- 2H-barium manganite (space group No. 194), ↑↓↑↓ spin stacking of (0001) planes: PBE density 5.704 g/cm³, mean distance to the nearest neighbour 2.111 Å [measured: BaMnO3 (β, hexagonal, P63/mmc): density 6.07 g/cm³ (pycnometry)]
- Fe$_{3}$Ni$_{3}$Sn$_{2}$ (space group No. 187): PBEsol density 9.400 g/cm³, mean distance to the nearest neighbour 2.514 Å, lattice constant a 5.256 Å, lattice constant c 4.289 Å, mean distance from the Ni site to its 12 nearest neighbours 2.618 Å
- Bi3InN4 (space group Pm-3m): LDA density 10.79 g/cm³, mean distance to the nearest neighbour 2.485 Å, lattice constant a 4.969 Å, mean distance from the Bi site to its 6 nearest neighbours 2.485 Å
- InRu (space group Pm-3m): PBEsol density 11.06 g/cm³, mean distance to the nearest neighbour 2.761 Å, lattice constant a 3.188 Å, mean distance from the Ru site to its 8 nearest neighbours 2.761 Å
- N$_{2}$SrZn$_{2}$ (space group No. 164): r2SCAN density 6.064 g/cm³, mean distance to the nearest neighbour 2.234 Å, lattice constant a 3.534 Å, lattice constant c 6.237 Å, mean distance from the N site to its 4 nearest neighbours 2.141 Å
- ordered PbTe$_{0.5}$Se$_{0.5}$ (space group No. 26): rev-vdW-DF2 density 7.973 g/cm³, mean distance to the nearest neighbour 3.055 Å, lattice constant a 4.487 Å, lattice constant b 4.491 Å, lattice constant c 12.84 Å, mean distance from the Pb site to its 3 nearest neighbours 3.119 Å
- C$_{3}$Ta$_{2}$W (space group No. 164): PBEsol density 15.02 g/cm³, mean distance to the nearest neighbour 2.200 Å, lattice constant a 3.119 Å, lattice constant c 7.635 Å, mean distance from the W site to its 6 nearest neighbours 2.185 Å
- cobalt chloride (space group No. 12): rVV10 density 3.449 g/cm³, mean distance to the nearest neighbour 2.450 Å, lattice constant a 6.217 Å, lattice constant b 3.560 Å, lattice constant c 6.022 Å, β of the conventional cell 110.3 ° [measured: CoCl2 (R-3m): density 3.37 g/cm³ (298 K)]
- omega-phase titanium: PBEsol density 4.826 g/cm³, mean distance to the nearest neighbour 2.671 Å, lattice constant a 4.514 Å, lattice constant c 2.800 Å, shortest distance from Ti to another atom 2.606 Å [measured: a = 4.625, c = 2.813 Å (ω, hexagonal, 298 K); Ti (α, hexagonal, P63/mmc): density 4.5 g/cm³]
- ordered Ba$_{0.5}$Sr$_{0.5}$NbO$_{3}$ (space group No. 225): LDA density 6.504 g/cm³, mean distance to the nearest neighbour 2.173 Å, lattice constant a 8.029 Å, mean distance from the Nb site to its 6 nearest neighbours 2.007 Å
- layered LiO$_{2}$Ti (space group No. 166): PBEsol density 4.069 g/cm³, mean distance to the nearest neighbour 2.055 Å, lattice constant a 2.878 Å, lattice constant c 14.82 Å, mean distance from the Ti site to its 6 nearest neighbours 2.040 Å [measured: LiO2Ti (Fm-3m): density 3.8 g/cm³ (powder, cubic, disordered Li and Ti)]
- B4N3Sb (space group Imm2): PBE+D3(BJ) density 3.198 g/cm³, mean distance to the nearest neighbour 1.493 Å, lattice constant a 2.648 Å, lattice constant b 12.89 Å, lattice constant c 6.298 Å, mean distance from the Sb site to its 3 nearest neighbours 2.320 Å